Relaxed structures from a DFT study of interstitial H in amorphous Sn-Zn oxide (Sn:Zn = 1:2)

They can include metastable forms and reference structures, such as a clean host or a free molecule. Learned potentials proposed many of the starting structures, and made any amorphous part.

A periodic cell (HO88Sn22Zn44, charge +1), relaxed in r2SCAN:
155
Lattice="12.3919 0 0 0 12.3919 0 0 0 12.3919" pbc="T T T"
O 9.617 12.306 0.139
O 2.287 2.504 0.201
O 3.325 5.533 0.166
Zn 3.901 9.172 0.235
Sn 8.395 10.554 0.223
O 4.558 0.689 0.439
O 2.031 8.694 0.391
Zn 8.007 1.161 0.638
Sn 1.653 6.657 0.566
O 7.109 9.026 0.622
Zn 2.637 0.606 0.655
O 6.909 11.841 0.716
O 0.421 4.939 0.851
O 12.158 10.364 0.953
O 12.057 7.453 1.079
Zn 3.172 3.866 1.272
O 5.202 3.437 1.363
Zn 5.518 5.462 1.397
Sn 11.033 5.768 1.536
O 7.547 5.992 1.515
Sn 10.863 9.004 1.651
O 0.004 2.276 1.802
Zn 5.551 0.147 2.031
Zn 10.552 2.653 2.016
Zn 10.201 12.348 1.951
Zn 7.565 7.887 2.104
O 4.216 9.031 2.087
O 9.403 10.4 2.118
O 8.924 1.519 2.222
O 9.819 4.412 2.227
O 9.569 7.517 2.396
Zn 0.466 11.479 2.381
O 1.937 0.319 2.457
O 2.143 6.774 2.496
Zn 2.483 8.613 2.949
Zn 8.158 5.026 3.038
Zn 1.445 2.15 3.143
O 3.084 3.312 3.17
O 5.145 5.295 3.261
Sn 5.261 3.218 3.376
O 4.527 11.531 3.405
O 11.336 12.13 3.43
O 6.076 1.285 3.549
O 11.497 5.966 3.639
O 11.382 8.939 3.618
O 6.45 8.042 3.729
Sn 5.176 9.662 3.713
O 1.475 10.159 3.719
O 7.261 3.554 3.762
Zn 1.101 5.944 3.818
Zn 2.626 11.765 3.966
Sn 8.261 1.82 4.149
Zn 9.832 10.889 4.186
O 10.208 2.567 4.279
Zn 4.88 6.787 4.332
Sn 10.139 7.451 4.375
Zn 10.48 4.423 4.613
O 8.553 12.282 4.622
O 3.807 8.513 4.723
O 8.935 5.846 4.769
Zn 11.39 1.075 4.896
Zn 4.951 0.296 5.041
O 0.812 1.9 5.033
O 1.217 7.548 5.091
Zn 3.251 4.273 5.189
O 8.991 9.01 5.155
Sn 0.262 9.366 5.152
O 4.685 2.942 5.308
O 1.466 4.855 5.337
O 6.191 10.353 5.278
Zn 7.093 8.698 5.62
O 3.061 12.369 5.743
O 11.205 10.658 5.754
O 3.891 6.104 5.941
O 8.05 2.316 6.129
Zn 0.382 3.463 6.118
O 11.177 7.899 6.127
Zn 7.4 11.744 6.079
Zn 7.773 5.592 6.285
O 11.328 4.773 6.378
Zn 0.087 6.334 6.413
Sn 2.77 7.778 6.42
Zn 1.875 1.267 6.605
O 5.941 0.55 6.681
O 1.582 9.53 6.74
O 11.044 1.055 6.824
Sn 6.086 2.6 6.832
O 6.836 7.316 6.872
O 6.301 4.569 6.963
Sn 9.901 9.462 6.992
Zn 2.651 11.076 7.189
Zn 9.547 2.089 7.397
O 8.413 10.805 7.415
Zn 5.095 6.157 7.487
Zn 11.706 11.834 7.497
O 1.523 2.819 7.8
O 1.262 7.064 7.849
O 4.001 7.991 7.945
O 4.419 2.286 8.01
O 1.197 12.248 8.037
Zn 10.375 5.114 8.1
O 8.566 5.683 8.143
O 11.338 10.086 8.273
O 4.128 10.928 8.346
Zn 4.707 0.363 8.491
O 7.231 2.543 8.592
O 9.253 8.446 8.585
O 10.539 3.25 8.663
Zn 0.578 8.946 8.693
Sn 7.563 7.391 8.818
Zn 12.329 2.677 9.012
Zn 7.231 4.436 9.036
O 3.191 5.205 9.091
Zn 7.408 10.566 9.075
Sn 3.065 3.03 9.319
O 11.654 5.836 9.314
O 5.962 5.978 9.262
Sn 1.241 5.702 9.405
O 6.309 8.973 9.351
Sn 4.12 9.282 9.498
O 6.255 12.193 9.738
O 2.037 9.685 9.837
O 3.066 1.082 9.896
O 9.504 1.197 9.883
Sn 7.58 1.237 9.992
Zn 10.306 9.784 10.02
Sn 1.403 12.383 10.075
O 1.222 3.812 10.259
Zn 9.909 3.211 10.518
O 11.89 8.698 10.52
O 12.086 11.297 10.541
O 0.103 1.49 10.647
O 8.63 10.671 10.591
O 4.484 3.6 10.676
O 8.279 4.228 10.705
Sn 4.474 5.672 10.742
O 7.985 7.373 10.832
Zn 11.381 6.892 10.946
O 4.319 7.707 10.918
Zn 10.81 0.308 11.045
O 1.124 6.726 11.054
O 4.772 10.152 11.267
Zn 6.276 8.405 11.367
Sn 0.828 9.857 11.611
Zn 5.454 11.876 11.613
O 6.969 1.947 11.698
H 9.306 8.253 11.925
O 1.984 11.585 11.851
Sn 8.072 5.717 11.95
O 6.017 5.772 11.987
Zn 5.101 2.443 12.087
O 10.818 3.075 12.16
O 10.077 6.097 12.168
O 9.832 9.017 12.247
Sn 0.398 3.005 12.284

A periodic cell (HO88Sn22Zn44, charge +1), relaxed in HSE06:
155
Lattice="12.3919 0 0 0 12.3919 0 0 0 12.3919" pbc="T T T"
O 9.615 12.282 0.146
O 2.268 2.509 0.22
O 3.32 5.547 0.163
Zn 3.895 9.165 0.238
Sn 8.407 10.543 0.222
O 4.559 0.674 0.432
O 2.026 8.688 0.365
Zn 8.012 1.135 0.631
Sn 1.651 6.663 0.564
O 7.127 9.024 0.604
Zn 2.637 0.602 0.655
O 6.919 11.823 0.716
O 0.419 4.953 0.858
O 12.174 10.353 0.95
O 12.055 7.455 1.086
Zn 3.169 3.875 1.278
O 5.185 3.433 1.37
Zn 5.534 5.442 1.394
Sn 11.034 5.781 1.527
O 7.55 5.998 1.498
Sn 10.876 9.009 1.657
O 12.389 2.29 1.808
Zn 5.545 0.134 2.032
Zn 10.543 2.672 2.018
Zn 10.16 12.335 1.975
Zn 7.57 7.896 2.099
O 4.211 9.073 2.1
O 9.409 10.389 2.115
O 8.924 1.526 2.219
O 9.834 4.435 2.231
O 9.576 7.531 2.401
Zn 0.458 11.471 2.396
O 1.934 0.31 2.46
O 2.136 6.787 2.484
Zn 8.166 5.035 3.029
Zn 2.49 8.617 2.957
Zn 1.446 2.142 3.145
O 3.095 3.309 3.18
O 5.143 5.287 3.264
Sn 5.267 3.219 3.373
O 4.536 11.533 3.43
O 11.328 12.129 3.434
O 6.066 1.297 3.534
O 11.492 5.98 3.63
O 11.392 8.934 3.617
O 7.265 3.547 3.727
O 6.434 8.055 3.717
Sn 5.162 9.666 3.737
O 1.465 10.155 3.736
Zn 1.089 5.962 3.809
Zn 2.628 11.75 3.968
Sn 8.255 1.827 4.14
Zn 9.837 10.895 4.205
O 10.187 2.579 4.282
Zn 4.884 6.791 4.326
Sn 10.148 7.453 4.366
Zn 10.479 4.437 4.614
O 8.54 12.293 4.603
O 3.801 8.517 4.729
O 8.938 5.862 4.763
Zn 11.379 1.092 4.892
Zn 4.922 0.35 5.043
O 0.8 1.908 5.038
O 1.223 7.554 5.098
Zn 3.264 4.288 5.154
O 9.005 8.996 5.156
Sn 0.261 9.353 5.157
O 4.703 2.937 5.303
O 1.476 4.868 5.319
O 6.193 10.335 5.281
Zn 7.107 8.689 5.606
O 11.21 10.632 5.759
O 3.044 12.369 5.752
O 3.893 6.118 5.937
O 8.033 2.318 6.112
Zn 0.416 3.484 6.123
O 11.177 7.894 6.114
Zn 7.392 11.738 6.066
Zn 7.783 5.599 6.291
O 11.335 4.772 6.375
Zn 0.093 6.335 6.41
Sn 2.768 7.775 6.423
Zn 1.838 1.253 6.613
O 5.94 0.563 6.674
O 1.581 9.521 6.735
O 11.016 1.017 6.812
Sn 6.087 2.607 6.833
O 6.84 7.315 6.872
O 6.306 4.566 6.954
Sn 9.902 9.45 6.985
Zn 2.642 11.072 7.204
Zn 9.552 2.091 7.373
O 8.422 10.792 7.396
Zn 5.103 6.162 7.479
Zn 11.7 11.814 7.505
O 1.525 2.824 7.804
O 1.277 7.044 7.848
O 3.995 8.007 7.937
O 4.438 2.296 8.029
Zn 10.383 5.103 8.105
O 8.572 5.69 8.144
O 1.183 12.245 8.058
O 11.329 10.059 8.269
O 4.108 10.932 8.378
Zn 4.726 0.359 8.479
O 7.242 2.55 8.581
O 9.238 8.437 8.563
O 10.539 3.237 8.662
Zn 0.584 8.94 8.698
Sn 7.554 7.388 8.809
Zn 12.337 2.701 9.038
Zn 7.241 4.446 9.033
O 3.189 5.208 9.108
Zn 7.429 10.565 9.072
Sn 3.067 3.039 9.314
O 11.673 5.832 9.306
O 5.96 5.976 9.258
O 6.313 8.973 9.33
Sn 1.251 5.702 9.413
Sn 4.117 9.272 9.5
O 6.28 12.207 9.74
O 2.048 9.633 9.849
O 3.036 1.107 9.886
O 9.475 1.203 9.929
Sn 7.561 1.273 9.997
Zn 10.293 9.734 10.007
Sn 1.386 0.028 10.086
O 1.232 3.817 10.253
Zn 9.904 3.204 10.524
O 11.896 8.699 10.533
O 12.103 11.303 10.529
O 8.639 10.638 10.6
O 0.09 1.502 10.671
O 4.461 3.604 10.683
O 8.28 4.232 10.714
Sn 4.48 5.669 10.744
O 7.971 7.359 10.812
Zn 11.393 6.88 10.944
O 4.336 7.695 10.906
Zn 10.798 0.283 11.043
O 1.111 6.703 11.063
Zn 6.287 8.425 11.341
O 4.781 10.132 11.263
Sn 0.834 9.862 11.597
Zn 5.467 11.857 11.614
O 6.964 1.945 11.707
O 1.982 11.587 11.827
Sn 8.067 5.726 11.939
O 6.022 5.733 11.977
H 9.336 8.233 11.979
Zn 5.096 2.441 12.092
O 10.834 3.121 12.161
O 10.064 6.117 12.175
Sn 0.393 3.016 12.307
O 9.844 9.012 12.268

A periodic cell (HO88Sn22Zn44, charge -1), relaxed in r2SCAN:
155
Lattice="12.3919 0 0 0 12.3919 0 0 0 12.3919" pbc="T T T"
O 2.296 2.472 0.075
O 3.268 5.512 0.123
Zn 3.881 9.236 0.241
Sn 8.353 10.528 0.249
O 9.604 12.294 0.166
O 4.587 0.708 0.414
O 2.029 8.693 0.359
Sn 1.605 6.665 0.512
Zn 8.018 1.144 0.627
O 7.029 9.009 0.577
Zn 2.654 0.625 0.667
O 0.342 4.954 0.672
O 6.88 11.813 0.744
O 11.988 7.489 1.04
Zn 3.278 3.778 1.103
O 12.245 10.345 1.109
O 5.353 3.484 1.22
Zn 5.53 5.502 1.371
Sn 10.991 5.774 1.416
O 7.534 6.008 1.47
Sn 10.798 9.064 1.634
O 0.058 2.404 1.802
O 9.718 4.346 1.801
Zn 5.521 0.073 2.018
Zn 10.139 12.326 1.982
Zn 10.593 2.657 2.097
Zn 7.506 7.896 2.059
O 4.14 9.101 2.102
O 8.914 1.527 2.215
O 9.342 10.417 2.247
O 9.503 7.56 2.359
O 1.929 0.345 2.464
O 2.019 6.817 2.454
Zn 0.433 11.545 2.482
O 3.239 3.076 2.94
Zn 8.233 4.928 2.889
Zn 2.387 8.638 2.935
Zn 1.465 2.208 3.18
Sn 5.29 3.178 3.245
O 5.048 5.258 3.206
O 6.087 1.263 3.473
O 11.38 5.852 3.484
O 4.523 11.53 3.463
O 11.29 12.22 3.461
O 7.247 3.542 3.658
O 6.415 8.019 3.7
O 11.335 8.909 3.718
Zn 0.954 6.003 3.815
Sn 5.115 9.635 3.762
O 1.426 10.179 3.793
Zn 2.611 11.761 3.962
Sn 8.232 1.826 4.119
O 10.178 2.665 4.188
Zn 9.816 10.9 4.24
Zn 4.878 6.746 4.313
Sn 10.047 7.396 4.31
O 8.8 5.73 4.633
O 8.511 12.3 4.628
Zn 10.472 4.461 4.746
O 3.738 8.418 4.677
Zn 11.338 1.182 4.914
O 1.572 4.576 4.857
Zn 4.831 0.537 4.981
O 0.777 1.901 5.04
Zn 3.366 4.234 5.11
O 1.025 7.513 5.142
O 4.75 2.866 5.235
O 9.058 9.021 5.282
Sn 0.217 9.431 5.282
O 6.181 10.226 5.32
Zn 7.156 8.605 5.59
O 3.022 0.053 5.721
O 11.177 10.826 5.811
O 3.892 6.029 5.906
H 10.597 6.955 5.881
Zn 7.281 11.714 6.008
O 8.03 2.393 6.06
Zn 0.522 3.593 6.093
Zn 7.721 5.482 6.217
O 11.425 4.809 6.412
Sn 2.698 7.68 6.382
O 5.867 0.53 6.621
Zn 1.785 1.268 6.615
Zn 12.141 6.639 6.71
O 1.721 9.526 6.684
O 10.964 1.329 6.827
O 6.754 7.197 6.788
Sn 6.122 2.529 6.858
O 6.289 4.483 7.043
O 11.659 8.547 7.019
Sn 9.875 9.688 7.134
Zn 2.67 11.105 7.118
O 8.328 11.008 7.449
Zn 5.017 6.082 7.502
Zn 9.39 2.143 7.579
Zn 11.561 12.13 7.558
O 1.428 6.663 7.652
O 1.543 2.853 7.796
O 3.938 7.941 7.909
O 4.461 2.321 8.036
O 1.136 12.238 7.996
Zn 10.359 5.123 8.132
O 8.529 5.609 8.092
O 4.11 10.909 8.298
Zn 4.67 0.367 8.498
O 9.008 8.553 8.493
O 10.996 10.611 8.545
O 7.433 2.303 8.58
Sn 7.486 7.307 8.732
Zn 0.265 9.312 8.651
O 10.528 3.338 8.778
Zn 12.302 2.657 8.955
Zn 7.215 4.289 9.032
Zn 7.348 10.388 9.006
O 3.189 5.149 9.137
O 5.929 5.893 9.248
O 11.649 6.086 9.155
Sn 3.066 3.008 9.346
O 6.199 8.886 9.291
Sn 1.222 5.719 9.393
Sn 4.06 9.266 9.436
O 6.132 12.121 9.677
O 3.092 1.026 9.816
O 9.659 1.158 9.813
O 1.893 9.938 9.766
Sn 7.774 0.77 9.941
Sn 1.456 12.261 10.044
O 1.154 3.864 10.256
Zn 10.344 10.205 10.387
O 0.284 1.488 10.51
O 11.88 8.841 10.481
Zn 9.748 3.183 10.565
O 8.4 11 10.582
O 4.508 3.583 10.706
Sn 4.446 5.671 10.731
O 7.924 7.381 10.705
O 8.162 4.238 10.761
Zn 11.268 7.08 10.837
O 4.168 7.702 10.83
O 12.052 11.408 10.823
O 1.089 6.813 10.997
O 4.732 10.129 11.223
Zn 10.93 0.624 11.253
Zn 6.204 8.314 11.329
O 7.104 1.751 11.525
Zn 5.432 11.858 11.573
Sn 0.801 9.906 11.697
Sn 8.069 5.825 11.904
O 2.057 11.574 11.886
Zn 5.316 2.39 11.993
O 10.849 2.657 12.037
O 5.96 6.03 11.983
O 10.092 6.079 12.008
Sn 0.418 3.01 12.222
O 9.884 9.304 12.224

A periodic cell (HO88Sn22Zn44, charge -1), relaxed in HSE06:
155
Lattice="12.3919 0 0 0 12.3919 0 0 0 12.3919" pbc="T T T"
O 2.281 2.481 0.109
O 3.26 5.527 0.121
Zn 3.865 9.235 0.245
Sn 8.364 10.534 0.245
O 9.606 12.289 0.175
O 2.019 8.686 0.322
O 4.584 0.689 0.415
Sn 1.599 6.669 0.503
Zn 8.026 1.132 0.626
O 7.044 9.021 0.56
Zn 2.65 0.623 0.672
O 0.333 4.965 0.663
O 6.892 11.807 0.751
O 11.979 7.488 1.037
Zn 3.27 3.793 1.124
O 12.251 10.332 1.103
O 5.33 3.47 1.235
Zn 5.55 5.475 1.372
Sn 10.989 5.782 1.403
O 7.539 6.02 1.453
Sn 10.801 9.064 1.63
O 0.051 2.425 1.807
O 9.726 4.364 1.797
Zn 5.521 0.068 2.023
Zn 7.511 7.911 2.049
Zn 10.102 12.317 2.007
Zn 10.588 2.677 2.114
O 4.131 9.126 2.112
O 8.916 1.534 2.22
O 9.349 10.407 2.246
O 2.002 6.827 2.437
O 9.507 7.572 2.36
O 1.921 0.336 2.472
Zn 0.425 11.525 2.497
Zn 8.236 4.938 2.882
O 3.241 3.094 2.972
Zn 2.392 8.632 2.953
Zn 1.462 2.2 3.181
O 5.05 5.248 3.215
Sn 5.293 3.174 3.252
O 6.075 1.27 3.471
O 11.375 5.859 3.463
O 4.526 11.525 3.477
O 11.286 12.221 3.465
O 7.25 3.531 3.622
O 6.399 8.034 3.686
O 11.347 8.898 3.712
Zn 0.945 6.01 3.806
Sn 5.102 9.635 3.774
O 1.416 10.172 3.809
Zn 2.611 11.748 3.967
Sn 8.228 1.833 4.114
O 10.161 2.679 4.193
Zn 4.885 6.753 4.309
Sn 10.057 7.397 4.296
Zn 9.821 10.905 4.252
O 8.8 5.744 4.625
O 8.502 12.31 4.608
Zn 10.47 4.48 4.743
O 3.734 8.426 4.683
Zn 11.331 1.198 4.911
O 1.574 4.599 4.86
Zn 4.82 0.546 4.991
O 0.768 1.915 5.049
Zn 3.376 4.256 5.062
O 1.038 7.512 5.15
O 4.766 2.877 5.237
O 9.069 9.001 5.28
Sn 0.213 9.41 5.285
O 6.182 10.224 5.308
Zn 7.163 8.61 5.581
O 3.01 0.047 5.729
O 11.179 10.79 5.812
O 3.896 6.049 5.902
H 10.597 6.954 5.856
O 8.011 2.39 6.045
Zn 7.284 11.716 6.001
Zn 0.547 3.612 6.101
Zn 7.731 5.494 6.226
O 11.427 4.815 6.408
Sn 2.701 7.682 6.389
O 5.871 0.541 6.619
Zn 1.763 1.261 6.619
Zn 12.171 6.628 6.71
O 1.715 9.517 6.677
O 10.93 1.282 6.815
O 6.757 7.201 6.788
Sn 6.12 2.533 6.855
O 6.302 4.477 7.046
O 11.656 8.529 7.014
Sn 9.879 9.66 7.126
Zn 2.657 11.097 7.133
O 8.342 10.979 7.419
Zn 5.026 6.083 7.492
Zn 9.386 2.129 7.571
Zn 11.555 12.101 7.552
O 1.451 6.655 7.664
O 1.549 2.857 7.803
O 3.932 7.96 7.908
O 1.122 12.235 8.01
O 4.479 2.329 8.052
Zn 10.367 5.112 8.133
O 8.536 5.623 8.095
O 4.096 10.911 8.318
Zn 4.68 0.367 8.504
O 8.981 8.553 8.479
O 10.986 10.58 8.538
O 7.44 2.298 8.572
Sn 7.473 7.304 8.727
Zn 0.26 9.311 8.661
O 10.537 3.323 8.766
Zn 12.318 2.667 8.989
Zn 7.223 4.296 9.026
Zn 7.392 10.377 9.004
O 3.19 5.145 9.154
O 5.925 5.895 9.243
O 11.67 6.065 9.155
Sn 3.071 3.01 9.34
O 6.204 8.894 9.277
Sn 1.234 5.71 9.397
Sn 4.071 9.267 9.437
O 6.145 12.132 9.686
O 3.071 1.037 9.798
O 9.637 1.161 9.836
O 1.893 9.944 9.771
Sn 7.759 0.796 9.952
Sn 1.451 12.267 10.046
O 1.167 3.862 10.257
Zn 10.351 10.204 10.393
O 0.293 1.485 10.531
O 11.89 8.839 10.495
Zn 9.755 3.186 10.555
O 8.402 11.004 10.592
O 4.482 3.582 10.714
Sn 4.448 5.667 10.733
O 7.903 7.37 10.694
O 8.175 4.25 10.757
Zn 11.289 7.064 10.833
O 4.193 7.694 10.818
O 12.054 11.408 10.812
O 1.086 6.791 10.996
O 4.731 10.116 11.225
Zn 10.929 0.63 11.259
Zn 6.209 8.334 11.31
O 7.096 1.758 11.535
Zn 5.448 11.84 11.581
Sn 0.799 9.914 11.687
Sn 8.065 5.829 11.894
O 2.042 11.58 11.877
Zn 5.301 2.386 12
O 10.869 2.673 12.024
O 5.964 5.979 11.975
O 10.078 6.096 12.013
Sn 0.418 3.018 12.238
O 9.887 9.314 12.234

A periodic cell (HO88Sn22Zn44, charge +1), relaxed in r2SCAN:
155
Lattice="12.3919 0 0 0 12.3919 0 0 0 12.3919" pbc="T T T"
O 9.615 12.315 0.139
O 2.298 2.511 0.168
O 3.363 5.557 0.188
Sn 8.393 10.526 0.177
Zn 3.827 9.389 0.281
O 4.58 0.709 0.428
O 2.025 8.725 0.399
Sn 1.66 6.68 0.54
Zn 8.015 1.143 0.626
O 7.072 8.994 0.551
Zn 2.654 0.63 0.658
O 6.904 11.807 0.711
O 0.395 4.962 0.764
O 12.029 7.475 1.009
O 12.171 10.383 1.002
Zn 3.213 3.839 1.226
O 5.269 3.503 1.296
Zn 5.453 5.544 1.36
Sn 11.031 5.793 1.511
Sn 10.784 9.031 1.544
O 7.488 5.985 1.555
O 0.024 2.371 1.816
Zn 5.57 0.136 2.021
O 9.759 4.406 2.019
Zn 10.147 12.332 1.962
Zn 10.561 2.655 2.073
Zn 7.534 7.917 2.073
O 4.158 9.146 2.108
O 9.342 10.401 2.146
O 8.904 1.539 2.222
O 9.541 7.508 2.353
Zn 0.434 11.508 2.421
O 1.92 0.338 2.451
O 2.096 6.798 2.477
Zn 2.439 8.633 2.944
Zn 8.22 5.02 3.029
O 3.136 3.27 3.119
Zn 1.45 2.169 3.154
O 5.083 5.318 3.234
Sn 5.291 3.257 3.328
O 4.54 11.596 3.449
O 11.296 12.167 3.443
O 6.102 1.332 3.49
O 11.46 5.938 3.607
O 11.369 8.933 3.558
O 6.4 8.061 3.681
Sn 5.138 9.703 3.749
O 1.456 10.182 3.741
O 7.265 3.607 3.791
Zn 1.078 5.943 3.808
Zn 2.62 11.781 3.955
Sn 8.239 1.839 4.144
O 10.196 2.626 4.234
Zn 9.789 10.89 4.179
Zn 4.865 6.799 4.334
Sn 10.126 7.477 4.333
O 8.523 12.3 4.62
Zn 10.488 4.442 4.695
O 3.77 8.514 4.716
O 8.947 5.85 4.771
Zn 11.352 1.114 4.904
Zn 4.865 0.5 5.013
O 0.781 1.921 5.031
O 1.182 7.54 5.085
O 8.974 9.011 5.139
Sn 0.216 9.368 5.133
Zn 3.277 4.241 5.155
O 4.717 2.897 5.277
O 1.492 4.82 5.271
O 6.18 10.291 5.318
Zn 7.094 8.633 5.56
O 3.021 0.017 5.734
O 11.166 10.66 5.757
O 3.872 6.092 5.93
Zn 7.338 11.723 6.04
O 8.062 2.35 6.12
Zn 0.41 3.494 6.136
O 11.151 7.924 6.11
Zn 7.753 5.515 6.261
O 11.356 4.806 6.416
Zn 0.052 6.391 6.431
Sn 2.746 7.776 6.409
O 5.909 0.547 6.644
Zn 1.808 1.262 6.614
O 1.534 9.526 6.737
O 11.009 1.098 6.826
O 6.774 7.242 6.792
Sn 6.116 2.566 6.862
O 6.287 4.529 7.017
Sn 9.861 9.482 7.007
Zn 2.625 11.075 7.14
O 8.376 10.83 7.4
Zn 9.506 2.088 7.495
Zn 5.031 6.087 7.5
Zn 11.647 11.865 7.495
O 1.525 2.828 7.806
O 1.259 7.075 7.845
O 3.981 7.989 7.929
O 4.441 2.307 8.025
O 1.16 12.234 8.015
Zn 10.376 5.163 8.14
O 8.534 5.636 8.142
O 11.262 10.137 8.314
O 4.113 10.91 8.286
Zn 4.675 0.36 8.483
O 9.15 8.424 8.53
O 7.318 2.428 8.612
O 10.549 3.306 8.693
Sn 7.496 7.351 8.713
Zn 0.545 9.012 8.695
Zn 12.326 2.679 9.014
Zn 7.37 10.468 9.029
Zn 7.224 4.35 9.057
O 3.2 5.203 9.072
Sn 3.071 3.025 9.33
O 11.65 5.907 9.339
O 5.982 5.961 9.268
Sn 1.238 5.724 9.402
O 6.284 8.895 9.386
Sn 4.071 9.295 9.473
O 6.196 12.127 9.678
O 9.597 1.191 9.806
O 2 9.844 9.818
Sn 7.687 0.986 9.945
O 3.087 1.054 9.855
Sn 1.437 12.316 10.046
Zn 10.4 10.048 10.188
O 1.232 3.848 10.264
Zn 9.836 3.228 10.513
O 11.937 8.75 10.505
O 8.552 10.869 10.53
O 0.226 1.495 10.596
O 12.039 11.354 10.631
O 4.507 3.628 10.689
Sn 4.462 5.694 10.73
O 8.21 4.237 10.771
O 8.067 7.356 10.805
O 4.201 7.71 10.842
O 1.186 6.783 11.026
Zn 11.374 6.986 10.97
H 8.763 7.991 11.11
Zn 10.89 0.54 11.178
O 4.741 10.164 11.243
Zn 6.107 8.328 11.414
O 7.021 1.819 11.594
Zn 5.473 11.887 11.59
Sn 0.804 9.899 11.661
O 1.999 11.596 11.876
Zn 5.209 2.435 12.05
Sn 8.09 5.701 12.043
O 6.027 6.048 11.962
O 10.83 2.805 12.073
O 10.088 6.051 12.117
O 9.822 9.133 12.144
Sn 0.409 3.016 12.267

A periodic cell (HO88Sn22Zn44, charge +1), relaxed in HSE06:
155
Lattice="12.3919 0 0 0 12.3919 0 0 0 12.3919" pbc="T T T"
O 9.613 12.285 0.14
O 2.271 2.516 0.192
O 3.357 5.57 0.181
Sn 8.416 10.491 0.178
Zn 3.828 9.34 0.275
O 4.569 0.681 0.424
O 2.018 8.712 0.361
Sn 1.658 6.682 0.549
Zn 8.019 1.101 0.617
O 7.072 8.993 0.553
Zn 2.642 0.617 0.655
O 6.922 11.786 0.7
O 0.421 4.961 0.824
O 12.038 7.457 1.032
O 12.181 10.362 0.967
O 5.217 3.49 1.322
Zn 3.178 3.864 1.251
Zn 5.468 5.511 1.359
Sn 11.04 5.787 1.52
O 7.504 5.979 1.532
Sn 10.805 9.018 1.55
O 0.003 2.338 1.816
Zn 5.565 0.128 2.019
Zn 10.538 2.665 2.037
Zn 10.121 12.315 1.976
O 9.804 4.433 2.144
Zn 7.554 7.914 2.067
O 4.164 9.148 2.111
O 9.358 10.386 2.14
O 8.906 1.532 2.217
O 1.917 0.318 2.449
O 9.552 7.51 2.37
Zn 0.432 11.478 2.411
O 2.117 6.805 2.471
Zn 8.195 5.038 3.042
Zn 2.457 8.631 2.965
Zn 1.443 2.149 3.148
O 3.12 3.287 3.145
O 5.1 5.307 3.244
Sn 5.281 3.248 3.336
O 4.538 11.577 3.445
O 11.301 12.148 3.435
O 6.078 1.329 3.493
O 11.478 5.967 3.613
O 11.38 8.933 3.557
O 6.402 8.076 3.678
Sn 5.137 9.697 3.747
O 1.452 10.175 3.746
O 7.26 3.58 3.753
Zn 1.08 5.963 3.796
Zn 2.619 11.768 3.958
Sn 8.241 1.841 4.136
Zn 9.802 10.887 4.185
O 10.177 2.609 4.263
Zn 4.873 6.806 4.322
Sn 10.143 7.476 4.327
Zn 10.484 4.45 4.649
O 8.527 12.311 4.61
O 3.78 8.527 4.721
O 8.949 5.87 4.766
Zn 11.356 1.107 4.889
Zn 4.88 0.453 5.023
O 0.781 1.92 5.033
Zn 3.275 4.282 5.127
O 1.204 7.556 5.081
O 8.998 8.999 5.142
Sn 0.223 9.357 5.131
O 4.716 2.925 5.277
O 1.486 4.854 5.28
O 6.184 10.32 5.288
Zn 7.109 8.673 5.551
O 3.022 0.002 5.743
O 11.181 10.635 5.755
O 3.875 6.122 5.925
Zn 7.357 11.738 6.047
O 8.035 2.345 6.113
Zn 0.426 3.501 6.127
O 11.165 7.911 6.092
Zn 7.766 5.567 6.27
O 11.347 4.793 6.393
Zn 0.076 6.365 6.404
Sn 2.749 7.785 6.408
Zn 1.802 1.256 6.613
O 5.919 0.576 6.653
O 1.547 9.523 6.723
O 11.006 1.046 6.814
Sn 6.09 2.606 6.837
O 6.797 7.292 6.805
O 6.285 4.564 6.977
Sn 9.878 9.459 6.993
Zn 2.623 11.073 7.171
Zn 9.54 2.107 7.402
O 8.382 10.785 7.377
Zn 5.06 6.141 7.48
Zn 11.667 11.827 7.495
O 1.516 2.832 7.803
O 1.27 7.051 7.838
O 3.982 8.018 7.916
O 4.435 2.317 8.027
O 1.162 12.239 8.044
Zn 10.383 5.147 8.123
O 8.548 5.684 8.138
O 11.282 10.087 8.289
O 4.102 10.929 8.337
Zn 4.696 0.369 8.473
O 9.188 8.419 8.534
O 7.249 2.528 8.593
O 10.532 3.279 8.674
Sn 7.51 7.394 8.717
Zn 0.559 8.976 8.691
Zn 12.327 2.712 9.035
Zn 7.232 4.429 9.039
Zn 7.403 10.527 9.049
O 3.194 5.217 9.094
Sn 3.064 3.05 9.314
O 11.663 5.876 9.332
O 5.987 6.004 9.261
Sn 1.242 5.721 9.406
O 6.304 8.927 9.373
Sn 4.065 9.287 9.481
O 6.246 12.187 9.706
O 2.021 9.727 9.826
O 3.039 1.105 9.861
O 9.501 1.218 9.888
Sn 7.588 1.19 9.966
Sn 1.393 0.005 10.066
Zn 10.361 9.887 10.133
O 1.237 3.839 10.245
Zn 9.867 3.231 10.521
O 11.934 8.721 10.516
O 0.129 1.507 10.645
O 8.602 10.725 10.551
O 12.069 11.328 10.561
O 4.482 3.636 10.684
O 8.229 4.251 10.75
Sn 4.47 5.693 10.734
O 8.069 7.36 10.816
O 4.24 7.701 10.839
O 1.15 6.729 11.05
Zn 11.384 6.941 10.981
Zn 10.822 0.389 11.095
H 8.753 7.986 11.159
O 4.745 10.146 11.243
Zn 6.132 8.366 11.384
Sn 0.815 9.889 11.618
Zn 5.491 11.859 11.602
O 6.98 1.893 11.667
O 1.984 11.6 11.829
Sn 8.088 5.697 12.025
O 6.036 5.98 11.953
Zn 5.136 2.439 12.075
O 10.829 3.016 12.129
O 10.076 6.045 12.151
O 9.815 9.062 12.194
Sn 0.391 3.023 12.302
